Calculated properties

Within DFT (r2SCAN), ZnO [P63mc] (wurtzite structure, in shear on (0001) along [2-1-10], other stresses relaxed) is found to have a bond distance r_Zn–O (bond with the largest elongation, shear strain 0%) of 1.973 angstrom, a bond distance r_Zn–O (bond with the largest elongation, shear strain 1.4%) of 1.974 angstrom, a bond distance r_Zn–O (bond with the largest elongation, shear strain 3.5%) of 1.974 angstrom, a bond distance r_Zn–O (bond with the largest elongation, shear strain 7%) of 1.975 angstrom, a bond distance r_Zn–O (bond with the largest elongation, shear strain 10.5%) of 1.977 angstrom and a bond distance r_Zn–O (bond with the largest elongation, shear strain 14%) of 1.980 angstrom.